Calculated properties

Crystal  Symmetry  Method  Result
titanite-type MnSi2O5  -  r2SCAN+U  formation energy from the elements -2.79 eV per atom
MnGa3Nb11WO36  P1  DFT-r2SCAN  elastic shear modulus 51 GPa; Young's modulus 126 GPa
Ti2TaAu2N2  P63/mmc  DFT-r2SCAN  D_calc 12.55 g/cm3; signed distance to the hull of all other phases (positive above) 144 meV atom⁻¹; atomization energy per atom 5.84 eV per atom; DOS at the Fermi level 0.81 per eV per atom
GaAs  P4_2/mnm  DFT-r2SCAN  net spin moment 0.00 μ_B/atom